We ran PBEsol on HSE06 geometries on the (In_{Ga}–Mn_{Ga}) defect complex in wurtzite GaN (space group P63mc, hexagonal) (charge +2, spin 1, about C1 symmetry, nucleus: Mn with 4 N at 1.78 to 1.82 Å, part of the defect and with the most spin) and found that its net spin on the atom (in its Voronoi cell) is 1.766 electrons.

When the (Nb_{Hf}–Zr_{Hf}) defect complex in monoclinic HfO2 (space group P21/c, monoclinic) (charge 0, spin 1/2, about C1 symmetry, nucleus: O with 1 Nb at 2.04 Å, 1 Zr at 2.04 Å and 1 Hf at 2.14 Å, 2.04 Å from the atom with the most spin) is calculated with DD-PBE0 on HSE06 geometries, the isotropic ¹⁷O hyperfine coupling a is 3.00 MHz, the axial ¹⁷O hyperfine coupling b (A∥ = a + 2b) is -3.78 MHz and the net spin on the atom (in its Voronoi cell) is 0.033 electrons.

We ran ωB97M-V/SMD//B3LYP-D4 on the aqueous cleavage of the Sn-O bond of SnF3-OSn(OH)3 (a cluster model of SnO2) by F⁻ (3 further explicit waters, etchant at 1 mol/L, a path on which the metal first binds the new group) (remark: this method missed its lab check; no saddle was found, so a constrained structure stands in for it; includes the metal's uptake of water; the metal may hold too few waters; forms with a further bridge, which can be much lower, were left out) and found that its electronic energy of the second transition state relative to the separated reactants (Sn-O breaks) is -213.1 kJ/mol.

We ran HSE06 hybrid DFT on a C dangling bond (backed by three Si, a C adatom over a second-layer C) with added Cl near the interface of SiO2 on the polar faces of 4H-SiC (0.4 Å into the amorphous SiO2 from interface 1, the Si face, (0001), of 4H-SiC against SiO2) (remark: one site in one model; a metastable level; a lower structure may be missing; the passivant also bonds to other atoms; the defect moves or rebonds away from this site; a nearby site is lower; a lower state of another sort isn't counted; this method missed its lab check) and found that its transition level above valence band of 4H-SiC (+2/+1) is 1.79 eV.

We ran r2SCAN meta-GGA on Ge migration by the interstitial mechanism in BN (space group F-43m) (path: the lowest for long-range travel, charge +2) (remark: not checked against measurements) and found that its migration barrier is 4.96 eV.

When the band of the antisymmetric Al-O stretch of OH bonded to two Al (one mode per cell) at the reacting site after the step Ru(chd)(CO)3 → Ru(chd)(CO)2* + CO (chd = 1,3-cyclohexadiene) on hydroxyl-covered (0001) face of alpha-Al2O3 with 15.3 bridged OH groups/nm² (cell area 1.4 nm²) is calculated with rev-vdW-DF2 (remark: the product may have lower forms), the mean length of the stretching bonds is 1.890 Å.

When Al on Ge's site in alpha-quartz GeO2 (space group P3121) (net spin 1 μB at charge 0 and 0 μB at charge -1) is calculated with DD-r2SCAN, the transition level above valence band (0/-1) is 2.76 eV and the transition level below conduction band (0/-1) is 5.07 eV.

We ran LAK on r2SCAN geometries on an O atom (bonded to 3 In at 2.03 to 2.10 Å) in amorphous In-Ga mixed oxide with a molar In-to-Ga ratio of 1:1 (melt-quench model no. 5, without defects) (remark: such values missed their lab check; a learned potential made the glass) and found that its quadrupole coupling C_Q of ¹⁷O is 4.01 MHz.

We ran HSE06 (relaxed in HSE06) on interstitial Cl in amorphous In-Ga-Zn oxide (In:Ga:Zn = 1:1:2) (at a site where it rests at charge -1 as a chloride ion, with Cl bonded to Zn at 2.34 Å, Zn at 2.38 Å, Fermi level at the conduction band minimum, against ½Cl2) (remark: a learned potential made the glass; not checked against measurements; one site in one model) and found that its formation energy (charge -1) is -1.68 eV.

When the first intermediate in the aqueous cleavage of the Si-N bond of Si(OSiH3)2(NH2)-NHSiH3 (a cluster model of silicon oxynitride) by H2PO4⁻ (3 further explicit waters, etchant at 1 mol/L, associative path; at this point: adduct) is calculated with B3LYP-D4/C-PCM, the Si-N distance (bond to the leaving group) is 1.733 Å.

When a substrate-free layer, 2.14 nm thick, parallel to the (001) plane of Ru2Al3 (space group I4/mmm, tetragonal) (atomic layers: 15, termination: Al on Ru (both surfaces), as-cut outer layer spacing: 1.26 Å) is calculated with PBEsol on rescaled r2SCAN geometries, the density of states at the Fermi level is 0.221 states/(eV atom).

When the gas-phase dissociative electron attachment e⁻ + SbH(NEtMe)2 → SbH(NEtMe)⁻ + NEtMe is calculated with B2GP-PLYP-D3(BJ)//ωB97X-D3(BJ) (remark: not checked against measurements), the thermochemical threshold energy at 0 K is 1.08 eV.

We ran r2SCAN meta-GGA on an O atom (bonded to 1 In and 2 Ga; 2.82 Å from the defect) at interstitial H (charge +1; as a hydroxyl; nearest metals Ga at 2.4 Å, Ga at 2.5 Å, Ga at 2.9 Å, In at 3.0 Å and Ga at 3.1 Å) in amorphous In-Ga mixed oxide with a molar In-to-Ga ratio of 1:5 (remark: such values missed their lab check; a learned potential made the glass; includes a lasting rearrangement of the glass) and found that its quadrupole coupling C_Q of ¹⁷O is 4.10 MHz and its field-gradient asymmetry η is 0.43.

When a regular Hf atom (as a self-trapping site) near the interface of HfO2/SiO2 on Si(001) (model 2) (0.5 Å into the amorphous SiO2 from interface 2, the first interface of SiO2 with HfO2, at a site bonded to 5 O) is calculated with HSE06 hybrid DFT (remark: one site in one model), the net spin moment (charge state 0) is 0.00 μB.

When the band of the umbrella of CH3 bonded to Ga (2 modes per cell) at the reacting site after the step GaMe3 → GaMe2* + Me* on clean Ru(0001) (cell area 1.0 nm²) is calculated with r2SCAN+rVV10 (remark: not checked against measurements; the product may have lower forms), the infrared intensity (per cell, field normal to the surface) is 0.3 km/mol.

When Pb on Mo's site in 2H-MoSe2 (space group P63/mmc) (in the growth that favours it most, with chemical potentials relative to the elements of -1.33 eV for Pb and -2.27 eV for Mo) is calculated with r2SCAN+rVV10 with HSE06 band edges (remark: the defect may not keep this charge in a larger cell; not checked against measurements), the formation energy with Fermi level at valence band top (charge +2) is 4.71 eV, the formation energy with Fermi level at valence band top (charge -3) is 7.66 eV and the formation energy with Fermi level at valence band top (charge -4) is 9.42 eV.

When In migration by the vacancy mechanism in rock-salt ZrN (space group Fm-3m) (path: the lowest for long-range travel, on Zr's site, paired with a vacancy of Zr) is calculated with r2SCAN meta-GGA (remark: a rival form or path lies close; not checked against measurements), the lowest principal value of the saddle's elastic dipole less the ground state's orientation average (positive if it expands the crystal) is 5.1 eV, the middle principal value of the saddle's elastic dipole less the ground state's orientation average (positive if it expands the crystal) is 8.5 eV and the highest principal value of the saddle's elastic dipole less the ground state's orientation average (positive if it expands the crystal) is 25.6 eV.

We ran rev-vdW-DF2 on the reaction Rh(hfac)(CO)2* → Rh(hfac)(CO)* + CO* on Rh(211) precovered with 1.1 hfac per nm² (1.78 nm² cell, hfac: hexafluoroacetylacetonate) and found that its Rh-C distance in the transition state (breaking bond) is 2.54 Å, its magnitude of the transition state's imaginary frequency (rigid slab) is 95 cm-1, its net Bader charge on the adsorbate in the transition state is -1.03 e and its zero-point correction to the forward barrier is -0.02 eV.

When substitutional vanadium on the Si site in beta-SiC (overall spin moment 1 μB when the defect charge is 0, 2 μB when it is -1) is calculated with HSE06 hybrid DFT (remark: such values missed their lab check), the emission width at 0 K (hole capture at charge -1) is 0.42 eV.

When Ru(cyclo[C(CH2CH2)CHCHCHCH])(EtCp) adsorbed on Al/Ru-terminated RuAl(110) is calculated with rev-vdW-DF2 (remark: this method missed its lab check; an adsorbate's ring lies on the surface, and has nearly left its metal), the formation energy (against Ru(s), CH4(g) and H2(g)) is 12.03 eV.

We ran PBEsol ΔSCF on HSE06 geometries on an O atom (bonded to 2 Si at 1.61 to 1.62 Å with an angle of 142°; 2.9 Å from the defect's centre; 2.4 Å into the amorphous SiO2 from the interface) at an O vacancy with added Cl (charge +1; 0.4 Å into the amorphous SiO2 from the interface) in a stack of a-SiO2 on a-InGaZnO4 (model 2) (remark: atoms' shifts narrowly missed their lab check; one small model of the interface; includes a wider rearrangement of the stack) and found that its core-level O 1s binding-energy shift (relative to the same atom without the defect) is -0.47 eV, its initial-state part of the O 1s shift (relative to the same atom without the defect) is -0.91 eV and its final-state (screening) part of the O 1s shift (relative to the same atom without the defect) is 0.44 eV.

We ran ωB97M-V/C-PCM//B3LYP-D4 on the breaking of the Si-N bond by OH⁻(aq) in SiN_x modeled as the cluster Si(OH)3-NHSiF3 (with 3 extra explicit water molecules and 1 M etchant, via an associative route) (remark: this method missed its lab check; ωB97M-V's Si-N barriers are far below those from measured etch rates) and found that its Gibbs energy barrier at 25 °C (largest rise from the reactants or any minimum reached first) is 59.1 kJ/mol and its log10 of the Eyring rate per bond in s⁻¹ (25 °C, 1 mol/L of etchant) is 2.4.

When adsorbed HCN on Ir(100) is calculated with RPBE//rev-vdW-DF2 (remark: the same calculation in rev-vdW-DF2 missed its lab check on binding energies), the harmonic free energy of adsorption at 10 Pa (200 °C) is -0.21 eV, the harmonic free energy of adsorption at 10 Pa (300 °C) is 0.05 eV and the harmonic free energy of adsorption at 10 Pa (400 °C) is 0.31 eV.

When FE Hf0.5Zr0.5O2(111) (Pca2_1) between (111)-oriented rhodium plates with no voltage across them (6 cation planes thick, ordered alloy, fcc Rh strained to fit the film, abrupt single-domain model, polarization counted from cubic fluorite, with 1/2 O removed and 1/2 F added for each outermost cation at its top interface, polarized away from the top interface, at the interface that the polarization points toward) is calculated with r2SCAN+rVV10 (remark: not checked against measurements), the areal density of contacts from the film's Hf to the electrode's Rh is 13.3 per nm², the shortest length of contacts from the film's Hf to the electrode's Rh is 2.88 Å and the mean length of contacts from the film's Hf to the electrode's Rh is 3.23 Å.

We ran HSE06 on r2SCAN geometries on an H atom (of a hydroxyl; nearest O at 0.973 and 2.38 Å; its O has Ga at 1.89 Å (which has 4 O), Ga at 1.89 Å (3 O)) at an O vacancy holding two H (charge +2; as one H on metal and a hydroxyl; the missing O was bonded to 3 Ga; nearest metals Ga at 1.8 Å, Ga at 2.0 Å, Ga at 2.2 Å, Ga at 3.1 Å and Zn at 3.6 Å) in amorphous Ga-Zn mixed oxide with a molar Ga-to-Zn ratio of 5:1 (remark: such values missed their lab check, which had only other elements; a learned potential made the glass) and found that its quadrupole coupling C_Q of ²H is 0.275 MHz and its field-gradient asymmetry η is 0.10.

When C diffusion along the Σ17 (530)[001] symmetric tilt grain boundary in bcc Mo is calculated with DFT (PBEsol) (remark: the same calculation in r2SCAN missed its lab check), the activation energy including any defect formation (along [001]) is 1.97 eV, the activation energy including any defect formation (along [3-50]) is 1.97 eV, the activation energy in the easiest direction minus the bulk's is 0.64 eV and the activation energy in the easiest direction minus the bulk's, plus the segregation energy is -1.59 eV.

We ran r2SCAN meta-GGA on an extra Ag atom in PSG with P:Si = 1:8 (charge +1, Fermi level at the gap centre, ⟨lowest-energy site⟩ averaged over the simulation cells) (remark: not checked against measurements; the glass is a bond-switching model) and found that its solution energy (against bulk Ag) is 1.28 eV and its solution energy (against a free Ag atom) is -1.60 eV.

When the reaction Sn(NMe2)4 → Sn(NMe2)3* + NMe2* (dissociative adsorption) on bare α-quartz SiO2(0001), closed by siloxane bridges (1.44 nm² surface cell) is calculated with rev-vdW-DF2//r2SCAN+rVV10 (remark: not checked against measurements), the adsorption energy before reaction (negative if bound) is -0.56 eV.

We ran transition-state theory on rev-vdW-DF2//r2SCAN+rVV10 on the reaction GaCH3(g) + H* → GaH(CH3)* (insertion in a surface bond) at a surface Sn atom next to Ge on Ge(001) surface with a 2×1 surface unit cell and H termination (2.56 nm² surface cell) (remark: not checked against measurements) and found that its log10 of the rate of crossing the barrier in s⁻¹ (from the gas at 1 Torr, per free site, 300 °C) is 3.6, its log10 of the rate of crossing the barrier in s⁻¹ (from the gas at 1 Torr, per free site, 400 °C) is 3.4, its log10 of the rate of crossing the barrier in s⁻¹ (from the gas at 1 Torr, per free site, 500 °C) is 3.3, its log10 of the rate constant of crossing the barrier in s⁻¹ (from the adsorbed state, 300 °C) is 10.8, its log10 of the rate constant of crossing the barrier in s⁻¹ (from the adsorbed state, 400 °C) is 11.0 and its log10 of the rate constant of crossing the barrier in s⁻¹ (from the adsorbed state, 500 °C) is 11.1.

We ran ωB97M-V//ωB97X-D3(BJ) on the gas-phase dissociative ionization e⁻ + La(SiMe3)Cl2 → La(SiMe3)Cl + Cl⁺ + 2 e⁻ (remark: not checked against measurements) and found that its thermochemical threshold energy at 0 K is 18.63 eV.

When a Zn atom (neighbours O at 1.94, 1.96, 2.01, 2.14 and 2.23 Å; nearest metal Ga at 2.75 Å) in amorphous In-Ga-Zn-O (In:Ga:Zn = 1:4:1) (melt-quench model no. 6, without defects) is calculated with r2SCAN meta-GGA (remark: not checked against measurements; a learned potential made the glass), the initial-state Zn 1s binding-energy shift (relative to its element's mean in the defect-free film) is -0.11 eV.

We ran ωB97X-D3(BJ) on gas-phase SnCl2 + CH3CH(CH3)OH ⟶ Sn(CH3CH(CH3)O)Cl + HCl and found that its Sn-O distance (new bond in the first product) is 1.95 Å, its Sn-O Mayer bond order (new bond in the first product) is 0.98, its Hirshfeld charge on the Sn in the first product is 0.50 e, its H-Cl distance (new bond in the second product) is 1.28 Å and its H-Cl Mayer bond order (new bond in the second product) is 0.99.